Task: estimate the GFN1-xTB (tight binding) result for cubic In₄AsN₃ (#215) ([001] axis strained uniaxially by +0.75%).
Answer: ΔE vs. the undeformed cell 0.166 meV/atom and stress along the uniaxial loading direction (positive for tension) 0.392 GPa